DFT results

Mg2HfAu2Ga2 (R-3m, No. 166)
functional: r2SCAN
mean atomic volume: 18 Å³ per atom

Cd2CrAl3O8 (R-3m), +3.38% shear strain between [11-20] and [0001]
functional: PBEsol+SOC
net magnetic moment μ: 0.2 μB per atom

monoclinic AlNbO4, +1.5% axial strain in the [010] direction
functional: G0W0+BSE
binding energy Eb of the lowest-energy direct exciton: 1.123 eV
spectral position of the lowest-energy bright exciton: 5.451 eV
n_BSE(589 nm): 1.988

4Hb-TaS2
functional: r2SCAN+D3(BJ)
density of states within about 0.4 eV of the Fermi energy: 0.505 states/eV per atom

Hg2Cd5S7 (I-4m2, No. 119)
functional: SevenNet-0 (machine-learned potential)
lowest zone-center optical phonon frequency (negative if imaginary): 16.83 cm-1

IrAg7 (Fm-3m), at 3 GPa
functional: HLE17
density of states within about 0.2 eV of the Fermi energy: 0.292 states/eV per atom

zinc-blende AlP
functional: PBEsol
mean atomic volume: 20 Å³ per atom

SrYMg4Ir2 (Amm2)
functional: PBEsol
density of states within about 0.2 eV of the Fermi energy: 0.554 states/eV per atom

ZnAt2 (P6_3mc, No. 186)
functional: GAM
remark: doubtful
electron band mass: 0.10 m_e

wolframite InTaO4 (P2/c, No. 13), -2% equibiaxial strain in (010)
functional: mBJ
hole eff. mass (directional harmonic avg.): 2.432 m_e

Pb2Mg2SSe3 (P4mm, No. 99), pressure: 6 GPa
functional: PBEsol
electron band mass: 0.24 m_e

C10H8Br2Cl2P2Pt (P-1, No. 2)
functional: r2SCAN+D3(BJ)
calculated density: 2.975 g/cm3
average nearest-neighbor distance ⟨dNN⟩: 1.369 Å
a: 3.970 Å
lattice parameter b: 8.435 Å
c-axis lattice parameter: 10.34 Å
mean P-site bond distance (CN = 2): 1.706 Å

Sn2PbTe3 (C2/c, No. 15)
functional: BEEF-vdW
mean atomic volume: 35 Å³ per atom

SrB2MnO6 (R-3, No. 148), magnetic moments in a 120° spiral
functional: WC
net magnetic moment μ: 0.0 μB per atom

SrTi3O7 (P2_1/m, No. 11), +2% axial strain in the [100] direction
functional: GW (G₀W₀@HSE06)
calculated band-gap energy: 4.7 eV

CaGa2Se2Te2 (Cccm)
functional: HSE06
calculated band-gap energy: 1.8 eV

WCu3 (Fm-3m, No. 225), -1.2% equibiaxial strain in (001)
functional: r2SCAN
mean atomic volume: 13 Å³ per atom

Fe3AlGe2 (P6/mmm, No. 191)
functional: rMS-RPBEl
net magnetic moment μ: 0.8 μB per atom

Mg2LaSi2 (P4/mmm, No. 123)
functional: PBEsol
formation energy: -0.5 eV per atom

Mo5Ru2 (C2/m, No. 12)
functional: BEEF-vdW
remark: doubtful: it includes the strain energy of another functional's geometry
formation energy: 0.2 eV per atom

BaRhSbO6 (P-31c, No. 163)
functional: MACE-MPA-0 (machine-learned potential)
mean atomic volume: 16 Å³ per atom

CaNbO2 (R-3m, No. 166)
functional: PET-OMat-S (machine-learned potential)
K0: 175 GPa

Sn3Pb3Se5Te (P3m1, No. 156)
functional: LDA
remark: doubtful: it includes the strain energy of another functional's geometry
formation energy: -0.4 eV per atom

MgZnO2 (C2/m), at 8 GPa
functional: r2SCAN
mean atomic volume: 9 Å³ per atom